Q: What does r2SCAN+rVV10 give for an anatase cell of 16 TiO2 units with 1 In and 1 P occupying Ti positions (lowest-energy configuration found, zero stress, space group Pm) (remark: not checked against measurements)?
A: The ⟨Ti–X⟩ bond length is 1.938 angstrom, the shortest Ti–ligand distance is 1.777 angstrom, the Ti effective coordination number is 5.7, the maximum displacement of titanium atoms from their ideal sites is 0.16 angstrom, the ⟨In–X⟩ bond length is 2.098 angstrom and the shortest In–ligand distance is 2.025 angstrom.

Task: estimate the r2SCAN+rVV10 result for an anatase cell of 16 TiO2 units with 2 Y and 1 W occupying Ti positions (lowest in energy of the arrangements tried, cell shape and volume relaxed, space group P1) (remark: not checked against measurements).
Answer: ⟨Ti–X⟩ bond length 1.938 angstrom, shortest Ti–ligand distance 1.743 angstrom, Ti effective coordination number 5.6, maximum displacement of titanium atoms from their ideal sites 0.26 angstrom, ⟨W–X⟩ bond length 1.890 angstrom and shortest W–ligand distance 1.777 angstrom